Simulation summary

compound  symmetry  system  functional  WF [eV]
CaAu2In2  I4/mmm  (100) surface, 4.3 Å film  DFT-HSE06  4.04
tetragonal IrCaP(110) surface  I4₁md, #109  11.7 Å film  r2SCAN+SOC  3.68
tetragonal NbTi₂C₂N(110) surface  I4mm, #107  13.0 Å film  optB88-vdW  3.91
tetragonal ZnAgSc₄(110) surface  P4/mmm, #123  9.2 Å film  HSEsol  3.19
AgInTiS3  Cmcm  (010) surface, 15.1 Å film  DFT-PBEsol  4.39
tetragonal Rh₄Sc₄Y₅(101) surface  I4/m, #87  11.8 Å film  HISS  3.07
tetragonal FeMnYSi₂(100) surface  I4̄m2, #119  3.8 Å film  DFT-PBEsol  4.01
orthorhombic SnZr₃N(100) surface  Cmcm, #63  3.4 Å film  DFT (LDA)  3.15